AM05 run on ordered Hf0.75Zr0.25Se2 in #111 finished: volume = 23.0 Å³ per atom
SevenNet-0 (machine-learned potential) run on ordered Mg0.5Zn0.5O in #156 finished: energy of formation = -2.07 eV per atom